- pyrite-type GeN$_{2}$: TASK computed energy difference ΔE$_{g}$ between the smallest direct and fundamental band gaps in TASK 0.47 eV
- Ag2 B2 S3 Se1 in C2: TASK computed energy difference ΔE$_{g}$ between the smallest direct and fundamental band gaps in TASK 0.20 eV
- MgHgZn2Te4 in I-42m: TASK computed energy difference ΔE$_{g}$ between the smallest direct and fundamental band gaps in TASK 0.00 eV
- O8 Sn3 Sr2 in P6$_{3}$mc: TASK computed energy difference ΔE$_{g}$ between the smallest direct and fundamental band gaps in TASK 0.12 eV
- Be1 Cd4 Te5 in Imm2: TASK computed energy difference ΔE$_{g}$ between the smallest direct and fundamental band gaps in TASK 0.00 eV
- lithium metathioborate in I$\bar{4}$2d: TASK computed energy difference ΔE$_{g}$ between the smallest direct and fundamental band gaps in TASK 0.00 eV
- Lu2 O6 W1 in P4$_{2}$/mnm: TASK computed energy difference ΔE$_{g}$ between the smallest direct and fundamental band gaps in TASK 0.00 eV
- Ga2 Ge1 Mg1 N4 in I$\bar{4}$: TASK computed energy difference ΔE$_{g}$ between the smallest direct and fundamental band gaps in TASK 0.00 eV
- Hf1 S4 Sr2 in Pbam: TASK computed energy difference ΔE$_{g}$ between the smallest direct and fundamental band gaps in TASK 0.00 eV
- potassium pentavanadate in P31m: TASK computed energy difference ΔE$_{g}$ between the smallest direct and fundamental band gaps in TASK 0.06 eV
- P3 Rb2 in Fmmm: TASK computed energy difference ΔE$_{g}$ between the smallest direct and fundamental band gaps in TASK 0.18 eV
- tetragonal SrHfO3 in I4/mcm: TASK computed energy difference ΔE$_{g}$ between the smallest direct and fundamental band gaps in TASK 0.06 eV
- Ag1 Al1 Cd2 Se4 in Pmn2$_{1}$: TASK computed energy difference ΔE$_{g}$ between the smallest direct and fundamental band gaps in TASK 0.00 eV
- Ca2 Ga1 N4 P1 in Pmn2$_{1}$: TASK computed energy difference ΔE$_{g}$ between the smallest direct and fundamental band gaps in TASK 0.00 eV
- Al1 Cu1 Mg2 Se4 in I$\bar{4}$2m: TASK computed energy difference ΔE$_{g}$ between the smallest direct and fundamental band gaps in TASK 0.00 eV
- Mg1 S2 Zn1 in P$\bar{4}$m2: TASK computed energy difference ΔE$_{g}$ between the smallest direct and fundamental band gaps in TASK 0.00 eV
- c-boron monoarsenide: TASK computed energy difference ΔE$_{g}$ between the smallest direct and fundamental band gaps in TASK 1.89 eV
- orthorhombic dicalcium germanide: TASK computed energy difference ΔE$_{g}$ between the smallest direct and fundamental band gaps in TASK 0.00 eV
- rocksalt strontia: TASK computed energy difference ΔE$_{g}$ between the smallest direct and fundamental band gaps in TASK 0.08 eV
- molybdenite (molybdenum(IV) sulfide) in P6$_{3}$/mmc: TASK computed energy difference ΔE$_{g}$ between the smallest direct and fundamental band gaps in TASK 0.70 eV
- CuGa2AsTe2 in I-4m2: TASK computed energy difference ΔE$_{g}$ between the smallest direct and fundamental band gaps in TASK 0.00 eV
- K2BaCdP2 in Pmc21: TASK computed energy difference ΔE$_{g}$ between the smallest direct and fundamental band gaps in TASK 0.02 eV
- Li2Ti6O13 in C2/m: TASK computed energy difference ΔE$_{g}$ between the smallest direct and fundamental band gaps in TASK 0.02 eV
- Ag1 Cd1 Ga1 Te3 in Cm: TASK computed energy difference ΔE$_{g}$ between the smallest direct and fundamental band gaps in TASK 0.00 eV